Simulation summary

Q: What does r²SCAN+rVV10 give for orthorhombic AgInS$_2$ [Pmn2$_1$, #31]?
A: The D(E$_F$) is 0.033 per eV per atom.

Task: estimate the r²SCAN+U result for orthorhombic Ba$_2$Ti$_5$O$_9$ [Pmm2, #25].
Answer: principal component of the electric field gradient at the barium site -1.93 ×10²¹ V/m², η$_Q$(Ba) 0.37, Ba quadrupolar coupling magnitude 11.0 MHz and frequency of the uppermost Ba NQR line 5.63 MHz

Task: estimate the r²SCAN+rVV10 result for BaSrSb2 [Cm].
Answer: interband ε$_2$ at 0.5 eV 1.2, interband ε$_2$ at 0.75 eV 1.8, interband ε$_2$ at 1 eV 5.8, interband ε$_2$ at 1.25 eV 6.1, interband ε$_2$ at 1.5 eV 4.9 and interband ε$_2$ at 2 eV 6.9

Q: What does DFT-r2SCAN give for YIr2Ga2 [I4/mmm]?
A: The interband ε$_2$ at 3 eV is 11 and the interband ε$_2$ at 5 eV is 8.2.

Task: estimate the DFT-r2SCAN result for hexagonal Zr$_4$InC$_2$Te [P-6m2, #187].
Answer: D(E$_F$) 0.19 per eV per atom

Task: estimate the DFT-r2SCAN result for rhombohedral Ag$_8$Ga$_6$Sn [R-3, #148].
Answer: volume per atom 18.7 Å3/atom

Q: What does r²SCAN+rVV10 give for hexagonal Lu$_6$MoSb$_2$ [P-62m, #189]?
A: The 5s orbital population per Sb atom (occupied states) is 1.4, the centre of gravity of the occupied Sb 5s states with respect to the Fermi energy is -10.00 eV, the 5p orbital population per Sb atom (occupied states) is 3.8 and the centre of gravity of the occupied Sb 5p states with respect to the Fermi energy is -3.19 eV.

Task: estimate the DFT-r2SCAN result for SrMgB2O5 [P21/c].
Answer: C$_{46}$ -16.8 GPa

Q: What does r²SCAN+rVV10 give for rhombohedral MgPTe$_3$ [R-3, #148]?
A: The E$_{form}$ is -0.38 eV atom⁻¹.

Q: What does DFT-r2SCAN give for tetragonal Ca$_2$CuZn$_4$Si$_3$ [P-4m2, #115]?
A: The abs. cross section per particle volume (small sphere in water, 400–700 nm) is 11 μm²/μm³ and the abs. cross section per particle volume (small sphere in water, 700–1350 nm) is 8.5 μm²/μm³.

Task: estimate the DFT-HSE06 result for monoclinic PtInF$_6$ [C2/m, #12].
Answer: calculated band gap 2.83 eV

Task: estimate the DFT-r2SCAN result for Zr3Ti3NiAs2 [P-62m].
Answer: 4s orbital population per As atom (occupied states) 1.5, centre of gravity of the occupied As 4s states with respect to the Fermi energy -11.81 eV, 4p orbital population per As atom (occupied states) 3.8 and centre of gravity of the occupied As 4p states with respect to the Fermi energy -3.97 eV

Q: What does r²SCAN shifted to the HSE06 gap + SOC give for Rb2(N3)I [P4/mbm]?
A: The direct absorption onset at α = 1 μm⁻¹ is 5.34 eV, the calculated offset of the absorption onset above the band gap is 0.19 eV, the direct absorption onset at α = 10 μm⁻¹ is 5.81 eV, the absorption coefficient at 589 nm from direct transitions is 0.00 per μm and the limiting efficiency of a 0.5-micrometre-thick solar cell based on the direct absorption spectrum is 0.0 %.

Task: estimate the r²SCAN+U shifted to the HSE06 gap result for orthorhombic SrMnO$_2$Cl [Cmcm, #63].
Answer: direct absorption onset at α = 1 μm⁻¹ 5.03 eV, calculated offset of the absorption onset above the band gap 0.10 eV, direct absorption onset at α = 10 μm⁻¹ 5.62 eV, absorption coefficient at 589 nm from direct transitions 0.00 per μm and limiting efficiency of a 0.5-micrometre-thick solar cell based on the direct absorption spectrum 0.0 %

Task: estimate the r²SCAN+rVV10 result for tetragonal La$_2$AgBi$_4$ [P-4m2, #115].
Answer: E$_{form}$ -0.73 eV atom⁻¹

Q: What does DFT-HSE06 give for monoclinic Tl$_3$La$_2$CeS$_6$ [C2/m, #12]?
A: The calculated direct gap E$_g$^dir is 2.87 eV.

Q: What does DFT-r2SCAN give for CaCo2Ga [Pmma]?
A: The net spin moment is 0.81 Bohr magnetons per atom.

Task: estimate the DFT-r2SCAN result for tetragonal MoPd$_5$Cu$_4$ [P4/mmm, #123].
Answer: shear modulus of elasticity 64.1 GPa, Young's modulus E 172 GPa, Poisson's ratio ν 0.35, mass density 10.8 g/cm³, bulk modulus under hydrostatic loading 186 GPa and elastic anisotropy index Aᵁ 2.2

Task: estimate the DFT-r2SCAN result for orthorhombic MoCrRuPt [Pmmm, #47].
Answer: ρλ along the worst axis 9.43 ×10⁻¹⁶ Ω m² and transport spin polarization -22 %

Q: What does DFT-r2SCAN give for PrNi4B [P6/mmm]?
A: The E$_{form}$ is -0.37 eV atom⁻¹.

Task: estimate the DFT-HSE06 result for hexagonal BaSb [P-62m, #189].
Answer: calculated band gap 0.71 eV

Q: What does r²SCAN shifted to the HSE06 gap give for Lu4O4Se3 [Amm2]?
A: The calculated offset of the absorption onset above the band gap is 0.46 eV, the direct absorption onset at α = 10 μm⁻¹ is 2.33 eV, the absorption coefficient at 589 nm from direct transitions is 0.013 per μm and the limiting efficiency of a 0.5-micrometre-thick solar cell based on the direct absorption spectrum is 13.4 %.

Q: What does r²SCAN shifted to the HSE06 gap give for Sr3OsN3 [P63/m]?
A: The n$_o$(589 nm) is 2.19 and the index of refraction for c-polarized light (589 nm) is 1.65.

Task: estimate the r²SCAN+U+rVV10 result for monoclinic CaMnBr$_4$ [C2/m, #12].
Answer: volume per atom 29.5 Å3/atom

Q: What does DFT-r2SCAN give for rhombohedral SrNbF$_6$ [R-3m, #166]?
A: The shortest Nb–F distance is 1.98 angstrom and the shortest Sr–F distance is 2.41 angstrom.

Task: estimate the r²SCAN+rVV10 result for monoclinic C$_8$H$_8$CuN$_6$O$_4$ [P2$_1$/c, #14].
Answer: C$_{44}$ 5.1 GPa, C$_{55}$ 9.6 GPa, C$_{66}$ 5.4 GPa, C$_{15}$ 7.1 GPa, C$_{25}$ -2.9 GPa and C$_{35}$ -9.4 GPa

Task: estimate the DFT-r2SCAN result for hexagonal ZrAuZn [P-62m, #189].
Answer: abs. cross section per particle volume (small sphere in water, 400–700 nm) 14 μm²/μm³ and abs. cross section per particle volume (small sphere in water, 700–1350 nm) 3.6 μm²/μm³

Task: estimate the DFT-r2SCAN result for monoclinic Hf$_4$Nb$_2$Al$_3$C$_3$ [C2/c, #15].
Answer: volume per atom 15.8 Å3/atom

Task: estimate the r²SCAN shifted to the HSE06 gap result for cubic Ac$_2$Pu$_2$O$_7$ [Fd-3m, #227].
Answer: long-wavelength refractive index 2.03, ε$_{inf}$ 4.14, refractive index n (λ = 589 nm) 2.09, Abbe number (ν$_d$) 24, direct absorption onset at α = 1 μm⁻¹ 3.26 eV and calculated offset of the absorption onset above the band gap 0.16 eV

Task: estimate the DFT-r2SCAN result for orthorhombic Ca$_7$RuN$_6$ [Pbcn, #60].
Answer: energy separation ΔE to the next valence band 0.00 eV

Task: estimate the DFT-r2SCAN result for tetragonal CrSiSe$_2$F [P4/mmm, #123].
Answer: interband ε$_2$ at 0.5 eV 51, interband ε$_2$ at 0.75 eV 24, interband ε$_2$ at 1 eV 18, interband ε$_2$ at 1.25 eV 6.7, interband ε$_2$ at 1.5 eV 4.1 and interband ε$_2$ at 2 eV 4.7

Q: What does r²SCAN+U+rVV10 give for monoclinic TlFe$_2$I$_8$ [C2/m, #12]?
A: The Tl spin moment magnitude (with SOC) is 0.14 μ_B and the Fe spin moment magnitude (with SOC) is 3.76 μ_B.